DFT results

r2SCAN meta-GGA run on Au3 Ta1 in P4/mmm, no. 123 finished: in-plane ρ_0 × λ (⊥ c) = 7.730 10⁻¹⁶ Ω m², ρλ along the c-axis = 13.74 10⁻¹⁶ Ω m²
DFT (PBEsol) run on CdIn4Bi4S in R3m (remark: without LO-TO splitting) finished: maximum zone-center phonon frequency (no LO-TO splitting) = 272 cm^-1